First-principles data

[LDA] ordered Ta₀.₅Nb₀.₅S₂ in P-6m2, hexagonal, superlattice with 3/3 periodicity (remark: doubtful: it includes the strain energy of another functional's geometry): formation energy = -1.20 eV per atom
[PET-OMat-S (machine-learned potential)] PdPtGe in P63mc: formation energy = -0.46 eV per atom
[HSE06+D3(BJ)] ZrTiSeTe₃ in Pm, monoclinic (remark: doubtful: it includes the strain energy of another functional's geometry): formation energy = -1.01 eV per atom
[PBEsol] Mn₄Fe₂AlGa in Pmmm, orthorhombic, superlattice with 1/1 periodicity: formation energy = -0.07 eV per atom
[revTPSS] Cs₂Cd₂PBi in P4mm, tetragonal (remark: doubtful: it includes the strain energy of another functional's geometry): formation energy = -0.29 eV per atom
[r²SCAN] TiMgGa in P6₃/mmc, hexagonal: formation energy = -0.22 eV per atom
[BEEF-vdW] LaSc₃P₄ in Cmmm, orthorhombic (remark: doubtful: it includes the strain energy of another functional's geometry): formation energy = -1.45 eV per atom
[HSE06] Ca₆SeTeS₄ in C2, monoclinic: formation energy = -2.17 eV per atom
[r²SCAN] Nb₃TaTiMo₂ in R3m, rhombohedral, superlattice with 1/1 periodicity: formation energy = -0.08 eV per atom
[HSE06+D3(BJ)] ordered Hf₀.₅Ti₀.₅Te₂ in P2/m, monoclinic (remark: doubtful: it includes the strain energy of another functional's geometry): formation energy = -0.86 eV per atom
[r²SCAN] CdHgSeS in P3m1, 3 + 3 superlattice: formation energy = -0.37 eV per atom
[r²SCAN] KGaOTe in Pmm2, orthorhombic: formation energy = -1.15 eV per atom